FeTeS in Pmn21, (100) face, 3.6 Å thick film by revTPSS (remark: doubtful: it includes the strain energy of another functional's geometry) -> surface energy per unit area 0.89 J/m2
ordered Sc0.25In0.25Al0.5N in P3m1, neutral vacancy on the aluminum sublattice (site 2 of 2), periodic cell with 32 atoms by DFT-PBE -> total spin magnetic moment of the cell 2.992 μB, maximum local spin moment 0.491 μB
NiZnInSb in P3m1 by SevenNet-0 (machine-learned potential) (remark: without LO-TO splitting) -> highest optical phonon frequency at Γ 243 cm^-1
CuPt-ordered In0.5Ga0.5Sb, (11-20) face, 11.2 Å thick film by DFT-PBE -> E_vac − E_VBM 4.49 eV